First-principles data

DFT-r2SCAN predicts that Rh7B3 (P6_3mc) has a net magnetic moment of 0.00 μB per atom.

DFT-HSE06 predicts that PtCs2H6 (Fm-3m) has a calculated band gap of 4.89 eV.

DFT-PBEsol predicts that TiC on 1.8 nm HfO2 and 0.7 nm SiO2, cap plane with 1 Al, oxygen plane with 2 N, contact plane with 4 Al has a work of separation of 6.25 J/m².

DFT-r2SCAN predicts that CuLaBaO4 (C2/m) has a volume of 14.0 Å³ per atom.